First-principles data

reaction Ru(acac)2(CO)2* + O* → Ru(CH3C(O)CHC(CH2)O)(acac)(CO)2* + OH* on Ru(10-15), acac: acetylacetonate by rev-vdW-DF2 (remark: a lower path, on which other bonds change too, may exist; the barrier may be far too high, as the path may not begin at the reactant's lowest pose) → zero-point vibrational energy correction to the forward reaction barrier -0.22 eV
an N vacancy near the interface of SiO2 on GaN(1-100), 1.7 Å into the GaN from interface 1, total charge +1, reaction: the N vacancy + H2 → 2 H on its cations by r2SCAN (remark: one path at one site in one model; may include a change elsewhere in the stack; only H's modes are counted, with one too many at the saddle; not checked against measurements) → zero-point energy correction to the forward activation energy, with hydrogen -0.055 eV, ΔZPE of the forward barrier for D -0.039 eV, zero-point correction to the reverse barrier with hydrogen -0.010 eV, ZPE correction to the reverse activation energy (D) -0.007 eV, zero-point vibrational energy (ZPVE) correction to the energy of reaction, with H -0.045 eV, ZPE correction to the reaction energy (D) -0.032 eV
oxygen vacancy near the interface between Al2O3 and In-terminated InP(001), 0.1 Å into the amorphous Al2O3 from interface 1, the upper cation-terminated (001) face of InP against Al2O3, total charge 0, reaction: the O vacancy + H2 → 2 H on its cations by r2SCAN (remark: one path at one site in one model; the products have a lower arrangement; only H's modes are counted; not checked against measurements) → zero-point energy correction to the forward activation energy, with hydrogen -0.097 eV, ΔZPE of the forward barrier for D -0.069 eV, zero-point correction to the reverse barrier with hydrogen -0.061 eV, ZPE correction to the reverse activation energy (D) -0.043 eV, zero-point vibrational energy (ZPVE) correction to the energy of reaction, with H -0.036 eV, ZPE correction to the reaction energy (D) -0.025 eV
unsaturated three-coordinated C with three C back-bonds close to the interface of SiO2 on diamond(111), 0.7 Å into the diamond from interface 2, total charge 0, reaction: C• + H2 → C-H + H by r2SCAN (remark: one path at one site in one model; only H's modes are counted; not checked against measurements) → zero-point energy correction to the forward activation energy, with hydrogen -0.048 eV, ΔZPE of the forward barrier for D -0.034 eV, zero-point correction to the reverse barrier with hydrogen -0.059 eV, ZPE correction to the reverse activation energy (D) -0.042 eV, zero-point vibrational energy (ZPVE) correction to the energy of reaction, with H 0.011 eV, ZPE correction to the reaction energy (D) 0.008 eV
normal Ge–Ge bond in the vicinity of the Ge(001)-GeO2 interface (model no. 2), 0.0 Å into the Ge from interface 1, total charge +1, reaction: Ge-H-Ge → Ge-Ge + H on a nearby anion by r2SCAN (remark: one path at one site in one model; the products have a lower arrangement; only H's modes are counted; not checked against measurements) → zero-point energy correction to the forward activation energy, with hydrogen -0.066 eV, ΔZPE of the forward barrier for D -0.047 eV, zero-point correction to the reverse barrier with hydrogen -0.197 eV, ZPE correction to the reverse activation energy (D) -0.139 eV, zero-point vibrational energy (ZPVE) correction to the energy of reaction, with H 0.131 eV, ZPE correction to the reaction energy (D) 0.092 eV
threefold-coordinated Ge atom with one dangling bond and three Ge neighbours, near the interface between HfO2 and Ge(001), 0.7 Å into the Ge from interface 2, the lower (001) face of Ge against HfO2, total charge -1, reaction: Ge-H + H in a bond of the channel → bare Ge + H2 by r2SCAN (remark: one path at one site in one model; the bonds that change differ from those named; only H's modes are counted; not checked against measurements) → zero-point energy correction to the forward activation energy, with hydrogen -0.107 eV, ΔZPE of the forward barrier for D -0.076 eV, zero-point correction to the reverse barrier with hydrogen -0.048 eV, ZPE correction to the reverse activation energy (D) -0.034 eV, zero-point vibrational energy (ZPVE) correction to the energy of reaction, with H -0.060 eV, ZPE correction to the reaction energy (D) -0.042 eV
an O dangling bond (backed by one Si) near the interface of SiO2 on Si0.75Ge0.25(110) strained to Si, 5.7 Å into the amorphous SiO2 from interface 1, total charge 0, reaction: O-H → bare O + H on a nearby anion by r2SCAN (remark: one path at one site in one model; only H's modes are counted; not checked against measurements) → zero-point energy correction to the forward activation energy, with hydrogen -0.101 eV, ΔZPE of the forward barrier for D -0.071 eV, zero-point correction to the reverse barrier with hydrogen -0.112 eV, ZPE correction to the reverse activation energy (D) -0.079 eV, zero-point vibrational energy (ZPVE) correction to the energy of reaction, with H 0.011 eV, ZPE correction to the reaction energy (D) 0.008 eV
near-interface trivalent silicon (two Si back bonds, one O back bond), HfSiO4 on Si(001), 0.6 Å into the Si from interface 2, the lower (001) face of Si against HfSiO4, total charge 0, reaction: Si-Cl + H2O → Si-OH + HCl by r2SCAN (remark: one path at one site in one model; more than one step, with one saddle converged; only H's modes are counted, with one too many at the saddle; not checked against measurements) → zero-point energy correction to the forward activation energy, with hydrogen -0.118 eV, ΔZPE of the forward barrier for D -0.084 eV, zero-point correction to the reverse barrier with hydrogen -0.023 eV, ZPE correction to the reverse activation energy (D) -0.016 eV, zero-point vibrational energy (ZPVE) correction to the energy of reaction, with H -0.096 eV, ZPE correction to the reaction energy (D) -0.068 eV